DFT results

compound  case  method  remark  result
SiH$_2$Cl$_2$(ads) → SiH$_2$Cl(ads) + Cl(ads) on iPr-amd-precovered (1.3 nm⁻²) Co/Si-terminated CoSi(100)  1.56 nm² cell, iPr-amd: N,N'-diisopropylacetamidinate  optB88-vdW//rev-vdW-DF2  the same calculation in rev-vdW-DF2 missed its lab check on clean surfaces' barriers; the barrier may be too high, as the path starts above the reactants' lowest state  reverse activation energy relative to the separately adsorbed products 0.90 eV; E$_{TS}$ − E(gas-phase reactant) -1.13 eV
SiH$_4$* → SiH$_3$* + H* on Cp-precovered Mo(110) (2.3 Cp/nm²)  periodic surface cell of 1.75 square nanometres  rev-vdW-DF2  this method missed its lab check on clean surfaces' barriers  reverse activation energy relative to the separately adsorbed products 0.45 eV; E$_{TS}$ − E(gas-phase reactant) -2.49 eV
step CH$_3$CH$_2$OH* → CH$_2$CH$_2$OH* + H* on DMBD-precovered Ru(0001) (1.3 DMBD/nm²)  1.59 nm² cell, dmbd: 2,3-dimethylbutadiene  RPBE//rev-vdW-DF2  -  reverse activation energy relative to the separately adsorbed products 0.77 eV